DFT results

Formula & Symmetry & Case & experiment & Method & Remark & Result \\
\hline
Y$_{5}$Ge$_{4}$ (yttrium germanide) & C2/m, no. 12 & - & - & N12 & - & density of electronic states g(E) within roughly 0.4 eV on either side of the Fermi level 0.621 states/eV per atom \\
ferroelectric LiNbO3 & R3c & Y substituting for Nb, 1 in 8 & undoped LiNbO3 (R3c): band gap = 4.19 eV (ultraviolet reflectivity) & Hartree-Fock & doubtful & theoretical largest eigenvalue gap in the neighborhood of the Fermi level 12.13 eV \\
intermetallic MgScCu$_{2}$ & Fm$\bar{3}$m, no. 225 & Cd at the Mg position, 1 in 8 & - & DFT (PBEsol) & - & density of electronic states g(E) within roughly 0.4 eV on either side of the Fermi level 0.632 states/eV per atom \\
Zn2CdO3 & Cmc21 & (100) surface, 10.1 Å film & - & PBEsol+D3 & - & CBM depth below vacuum 5.24 eV \\
(100)-oriented intermetallic ScZrIn surface & I4mm, no. 107 & 8.2 Å film & - & vdW-DF2 & - & density of electronic states g(E) within roughly 0.2 eV on either side of the Fermi level 1.247 states/eV per atom \\
Cs2MgSnTe4 & I-42m & (100) surface, 9.0 Å film & - & PBEsol+D3(BJ) & - & CBM depth below vacuum 3.70 eV \\
(11$\bar{2}$0)-oriented TlLaSeTe surface & R3m, no. 160 & 6.7 Å film & - & DFT (r2SCAN) & - & CBM depth below vacuum 3.07 eV \\
VMoSi$_{4}$ (vanadium molybdenum silicide) & Cmme, no. 67 & - & - & hybrid DFT (HSE06) & - & formation energy -0.50 eV atom⁻¹ \\
MoCr$_{2}$W$_{2}$ZrN$_{6}$ & P312, no. 149 & - & - & DFT (PBEsol) & doubtful: the cell and its end members may not have kept one structure & energy relative to the composition-weighted average of ZrW$_{2}$Mo$_{3}$N$_{6}$ and ZrW$_{2}$Cr$_{3}$N$_{6}$ in their P312 forms 19.28 meV per atom \\
FeIn$_{2}$S$_{4}$ (iron indium sulfide) & I$\bar{4}$2m, no. 121 & (101)-oriented surface, 4.9 Å film & - & DFT (r2SCAN) & - & maximum local spin moment 3.307 μB \\
intermetallic Ta$_{5}$Mo$_{3}$ & C2/m, no. 12 & - & - & DFT (r2SCAN) & - & density of electronic states g(E) within roughly 0.2 eV on either side of the Fermi level 0.774 states/eV per atom \\
intermetallic Ti$_{5}$Pd & Cmmm, no. 65 & - & - & DFT-LDA & - & density of electronic states g(E) within roughly 0.4 eV on either side of the Fermi level 1.499 states/eV per atom \\
Sc$_{2}$Co$_{2}$Si (scandium cobalt silicide) & C2/c, no. 15 & (010)-oriented surface, 10.0 Å film & - & hybrid DFT (HSE06) & doubtful: it includes the strain energy of another functional's geometry & E$_{surf}$ 1.75 J m-2 \\
BaFeRhP$_{2}$ (barium iron rhodium phosphide) & I$\bar{4}$m2, no. 119 & neutral Ba vacancy, 25-atom cell, from the pure elements & - & r2SCAN+rVV10 & doubtful: it includes the strain energy of another functional's geometry & ΔE$_{f}$ 3.03 eV \\
intermetallic MgZrPtPd & F$\bar{4}$3m, no. 216 & Zn at the Mg position, 1 in 8 & - & HSEsol & - & density of electronic states g(E) within roughly 0.4 eV on either side of the Fermi level 0.478 states/eV per atom \\
zeta-Nb$_{2}$O$_{5}$ & - & vanadium at the Nb position, 1 in 8 & undoped Nb2O5 (U3O8 type): band gap = 3.3 eV & GW (G0W0 from r2SCAN) & - & theoretical largest eigenvalue gap in the neighborhood of the Fermi level 3.970 eV; theoretical E$_{gap}$ (HOMO-LUMO) 3.970 eV \\